formula  space group  system  method  remark  result  lab value
ε-W₂C  -  S substitutional on C (site 1 of 2), 1/9 substitution  r2SCAN meta-GGA  -  average DOS within approximately ±0.4 eV of the Fermi level 0.499 states/eV per atom  -
GaAlP2  R3m  Ge substituting for Al, 1 in 7  r2SCAN meta-GGA  -  ΔE_sub 1.48 eV  -
Mo₄S₃Se₅  P3m1  neutral vacancy on the S sublattice (site 3 of 3), relative to the pure elements, supercell of 36 atoms  DFT-LDA  doubtful: it includes the strain energy of another functional's geometry  formation energy E_f 3.99 eV  -
InGaAsSb  Pmm2  (100) surface, 6.6 Å film  DFT-LDA  doubtful: it includes the strain energy of another functional's geometry  surface energy per unit area 0.62 J/m^2  -
AlCu  P6̄m2  -  r2SCAN meta-GGA  -  a-axis lattice constant 2.745 Å; c-axis length 4.058 Å; crystal density 5.677 g/cm³; average distance from each atom to its closest neighbor 2.575 Å; shortest interatomic contact 2.575 Å  AlCu (η, C2/m): density = 5.31 g/cm³
(010) InS surface  Pnnm  t_film = 5.3 Å  DFT (PBE)  -  E_vac − EF 4.72 eV  -
GeSiO₄  I4₁md  neutral Si on the Ge site, relative to the pure elements, supercell of 48 atoms  r2SCAN meta-GGA  doubtful: it includes the strain energy of another functional's geometry  formation energy E_f -3.13 eV  -
CdI2-type PtSe₂  -  -  r2SCAN meta-GGA  -  total density of states (TDOS) at EF 0.212 states/eV per atom; average band velocity magnitude at EF 3.951 10⁵ m/s  -
ilmenite-type ZnGeO₃  R3̄  -  HSE06@PBE  -  theoretical widest band gap in the vicinity of the Fermi level 3.893 eV; theoretical occupied-unoccupied gap 3.893 eV  -
AlInP6O18  P1  -  PBE+D3  doubtful: it includes the strain energy of another functional's geometry  ΔHf -2.17 eV atom⁻¹  -
Fe₃CoPtNi  P3m1  neutral vacancy on the Ni sublattice, 36-atom supercell  DFT-LDA  -  avg. 1NN radial relaxation around the defect (+ outward, − inward) -0.054 Å; largest host-atom relaxation distance 0.215 Å  -
TlAlF4  I4/mcm  neutral Al vacancy, 24-atom cell  DFT (PBEsol)  -  avg. 1NN radial relaxation around the defect (+ outward, − inward) 0.176 Å; largest host-atom relaxation distance 1.133 Å  -